Crystal & Symmetry & Functional & Result \\
\hline
Y₃RuAg₂ & P4/mmm & r²SCAN & resistivity times mean free path along worst axis 14.5 ×10⁻¹⁶ Ω m² \\
Ba₅PdAu₂N & Cmc2₁ & r²SCAN & resistivity times mean free path along worst axis 105 ×10⁻¹⁶ Ω m² \\
ordered Au₃In₀.₅Ga₀.₅ & P4/mmm & r²SCAN & resistivity times mean free path along worst axis 10.0 ×10⁻¹⁶ Ω m² \\
PaCoAl & P-62m & r²SCAN & resistivity times mean free path along worst axis 39.3 ×10⁻¹⁶ Ω m² \\
Gd₂RhAl₃ & P6₃/mmc & r²SCAN & resistivity times mean free path along worst axis 49.6 ×10⁻¹⁶ Ω m² \\
CrNiPd₂ & P4/mmm & r²SCAN & resistivity times mean free path along worst axis 9.08 ×10⁻¹⁶ Ω m²; spin polarisation of current -3 % \\
Nb2P & Pnma & r²SCAN & resistivity times mean free path along worst axis 15.7 ×10⁻¹⁶ Ω m² \\
La3Pd2Al4 & C2/m & r²SCAN & resistivity times mean free path along worst axis 52.0 ×10⁻¹⁶ Ω m² \\